| formula | symmetry | system | theory | remark | result |
|---|---|---|---|---|---|
| hexagonal lanthana | - | point defect Y_La, charge 0, atom: O with 1 Y at 2.32 Å and 3 La at 2.35 Å, 2.3 Å from the defect | r2SCAN ΔSCF | such values missed their lab check | O 1s core-level shift relative to the same site in the perfect crystal 0.00 eV; O 1s core-level binding energy shift relative to the average over O sites in the perfect crystal 0.13 eV; initial-state O 1s binding-energy shift with respect to the corresponding site in the pristine crystal -0.07 eV; final-state term of the O 1s CLS (referenced to the equivalent site in the defect-free bulk) 0.07 eV |
| diamond cubic silicon | #227 | point defect W_Si, charge-neutral, N↑ − N↓ = 2 | r2SCAN + T-matrix | not checked against measurements; leaves out scattering by the defect's spin or reorientation | lowest resonant phonon-scattering frequency, sharp or broad, from the scattering phase shifts 2.2 THz |
| O2 on Ru(10-15) with 2.4 Me-amd nm⁻² preadsorbed | - | 1.69 nm² cell, Me-amd: N,N'-dimethylacetamidinate | rev-vdW-DF2 | an adsorbed state may be short-lived; it may split as it lands | q_ads (Bader) -0.92 e; Δφ on adsorption 0.11 eV; highest unscaled harmonic adsorbate frequency ω_max 590 cm⁻¹ |
| gas-phase formation of HfHI3 and SiI(CH3)3 from HfI4 and SiH(CH3)3 via ligand exchange | - | - | transition-state theory with Eckart tunneling on ωB97M-V//ωB97X-D3(BJ) | not checked against measurements | log₁₀ of the rate coefficient in cm³ molecule⁻¹ s⁻¹ at 100 °C in the high-pressure limit -27.9; log₁₀ of the rate coefficient in cm³ molecule⁻¹ s⁻¹ at 200 °C in the high-pressure limit -25.2; log₁₀ of the rate coefficient in cm³ molecule⁻¹ s⁻¹ at 300 °C in the high-pressure limit -23.4; log₁₀ of the rate coefficient in cm³ molecule⁻¹ s⁻¹ at 400 °C in the high-pressure limit -22.1 |
| low-density a-InGaZnO4 model with ρ = 5.24 g·cm⁻³ | - | In atom (bonded to 5 O; to 6 O without the defect; 2.06 Å from the defect) at an O vacancy with one H 2.5 Å away (charge -1; as H on metal; the missing O was bonded to 2 In and 2 Zn; the metals nearest to the vacant site are In at 1.7 Å, Zn at 1.8 Å, In at 2.1 Å, Zn at 2.3 Å and Ga at 3.4 Å) | DFT-r2SCAN | such values missed their lab check, which had only other elements; a learned potential made the glass; it may ionize in a larger cell; metals trap two of the electrons, and in HSE06 such forms are almost never as stable as charge +1 | ¹¹⁵In quadrupole coupling C_Q (eQV_zz/h) -221 MHz; electric-field-gradient (EFG) asymmetry η 0.72 |
| amorphous In-Ga oxide (In:Ga = 2:1) | - | O atom (of a hydroxyl; neighbours Ga at 2.04 Å (which has 6 O), In at 2.32 Å (5 O), In at 2.39 Å (6 O); H at 0.971 Å; 0.97 Å from the defect) at interstitial H (charge +1; as a hydroxyl; nearest metals Ga at 2.4 Å, In at 2.6 Å, Ga at 2.9 Å, In at 2.9 Å and In at 3.1 Å), 1 eV broadening, energy scale calibrated to ZnO's measured peak | r2SCAN with half a core hole | such values missed their lab check; a learned potential made the glass | O K-edge onset energy (σ = 0.25 Mb) 533.57 eV; O K-edge XAS centroid (528–548 eV) 540.00 eV; O K-edge NEXAFS peak position (1st of 3) 535.8 eV; energy of the 2nd of 3 maxima in the oxygen K-edge X-ray absorption spectrum 539.6 eV; O K-edge XANES peak position (peak 3 of 3) 542.2 eV |
| gaseous 4-ClC6H4NH2 | - | name: 4-chloroaniline | binary-encounter-Bethe (BEB) theory on G0W0 levels//ωB97X-D3(BJ) | not checked against measurements | electron-impact total ionization cross section (TICS) at 8 eV 0.00133 Å²; electron-impact total ionization cross section (TICS) at 10 eV 0.495 Å²; electron-impact total ionization cross section (TICS) at 12 eV 1.41 Å²; electron-impact total ionization cross section (TICS) at 15 eV 3.53 Å²; electron-impact total ionization cross section (TICS) at 20 eV 7.72 Å²; electron-impact total ionization cross section (TICS) at 30 eV 13.8 Å² |
| a P vacancy near the interface of pseudomorphic In0.5Ga0.5As on InP(001) | - | 8.2 Å into the InP from interface 1, at a site bonded to 4 In | DFT-HSE06 | one site in one model | total spin moment in charge state +1 0.00 Bohr magnetons; shortest In–In internuclear distance across the vacancy with defect charge q = +1 3.30 Å |